Simulation summary

formula	symmetry	case	functional	formation energy [eV]
C15 ZrFe2	#227	neutral Fe vacancy, supercell of 24 atoms, under iron-rich conditions	MACE-MPA-0 (machine-learned potential)	2.5